Formula, Symmetry, Case, measured, Functional, Remark, Result
NiBSb2, I4/mmm, -, -, r2SCAN+rVV10, -, energy of formation 0.10 eV per atom
monoclinic ordered CoI₀.₅Br₁.₅, C2, -, -, r2SCAN+U, -, calculated band gap 2.73 eV
Ca2Gd2O5, Pbam, -, -, r2SCAN, -, largest atomic moment 6.84 μB; magnetisation 0.00 T; lead of parallel spins over the best other order -3 meV per magnetic atom
rhombohedral GaTi₆C, R-3, -, -, r2SCAN, -, bulk modulus 128 GPa
monoclinic PtCr₆, C2/m, -, -, r2SCAN, -, volume 13.7 Å³ per atom
cubic AlFe₇, Im-3m, -, -, r2SCAN, -, shear modulus 88 GPa; Young's modulus 225 GPa
TaNb3Mn8AlSn3, Pm-3m, -, -, r2SCAN, -, density 8.24 g/cm³; energy above competing phases 21 meV/atom; cohesive energy 4.29 eV/atom; states at Fermi level 0.48 per eV per atom
LiV3Te4, P63/mmc, -, -, r2SCAN+rVV10, -, density 6.20 g/cm³; energy above competing phases 10 meV/atom; cohesive energy 4.01 eV/atom; states at Fermi level 0.39 per eV per atom
orthorhombic GaGeO₆C, Pmmn, -, -, r2SCAN+rVV10, -, density 3.58 g/cm³; energy above competing phases 268 meV/atom; cohesive energy 4.97 eV/atom
hexagonal Sc₂FeCuO₅, P6₃/mmc, -, -, r2SCAN+U, -, volume 12.0 Å³ per atom
rhombohedral nitrogen dioxide (NO₂), R-3, (10-14) surface plane, -, r2SCAN+rVV10, perhaps lowered by a distortion, surface energy 0.21 J/m²
monoclinic WFeSrBaO₆, Cm, -, -, r2SCAN+U, -, largest atomic moment 3.45 μB; magnetisation 0.00 T; lead of parallel spins over the best other order -10 meV per magnetic atom
monoclinic ScCaRbS₃, P2₁/m, -, -, r2SCAN+rVV10, -, energy of formation -2.14 eV per atom
BaScAlTe4, I-4, -, -, r2SCAN, -, electronic permittivity by r2SCAN 6.73
monoclinic VRhS₄, Pc, -, -, r2SCAN+rVV10, -, density 4.31 g/cm³; cohesive energy 4.61 eV/atom
rhombohedral NbZr₂N₃, R3m, -, -, r2SCAN, -, energy of formation -1.70 eV per atom
chalcopyrite silver gallium selenide, -, -, "formation enthalpy = -239.4 kJ/mol, or -0.6203 eV/atom (298 K, EMF)", r2SCAN, -, energy of formation -0.54 eV per atom
Cu3CdTc4O12, Im-3, -, -, r2SCAN+U, -, net moment per magnetic atom with spins free to turn 0.22 μB
monoclinic RuMn₃TiP₄, C2/m, -, -, r2SCAN+rVV10, -, calculated band gap 0.00 eV
monoclinic AgTeOF₅, C2/c, -, -, r2SCAN, -, volume 15.3 Å³ per atom
Cr6PdGa4, I4/mmm, "double counting: fixed, bands: pbesol, kelvin: 600", -, "PBEsol+DMFT at 600 K with a fixed double counting, paramagnetic", -, "paramagnet's gap by DMFT 0.0 eV; mass enhancement by DMFT 1.88; electronic heat capacity coefficient γ by DMFT, per formula unit 57.6 mJ/(mol K²); paramagnet's largest lasting local moment along one axis by DMFT 0.92 μB; largest instantaneous local moment along one axis by DMFT 2.33 μB"
monoclinic Ba₂AsO₄F, P2₁/c, -, -, r2SCAN, -, calculated least direct gap 5.01 eV
monoclinic CuSi₂O₅, C2/m, -, -, r2SCAN+U+rVV10, -, bulk modulus 31 GPa
tetragonal Cu₂SiO₄, I4₁/amd, -, -, r2SCANh, -, band gap by r2SCANh 3.19 eV; excess of the least direct gap over the band gap by r2SCANh 0.04 eV
orthorhombic arsenic trioxide (As₂O₃), Pna2₁, -, -, HSE06+D3, -, net moment 0.00 μB per atom
tetragonal Al₂RhMn, P4/mmm, -, -, r2SCAN, -, density 6.56 g/cm³; energy above competing phases 35 meV/atom; cohesive energy 4.67 eV/atom; states at Fermi level 0.32 per eV per atom
orthorhombic InTe₂, Cmce, -, -, r2SCAN+rVV10, -, volume 36.1 Å³ per atom
orthorhombic BiGaO₅C, P2₁2₁2₁, -, -, r2SCAN+rVV10, -, volume 12.7 Å³ per atom
tetragonal Zr₂BiO₂(102) surface, I4/mmm, -, -, r2SCAN, -, work function 3.63 eV
Cu3FeRh4O9, P-6m2, -, -, r2SCAN+U, -, shear modulus 50 GPa; Young's modulus 138 GPa
monoclinic Zn₃Ge₃N₄, Pc, -, -, r2SCAN, -, volume 12.8 Å³ per atom
monoclinic IrScS₃, P2/c, -, -, r2SCAN+rVV10, -, volume 17.6 Å³ per atom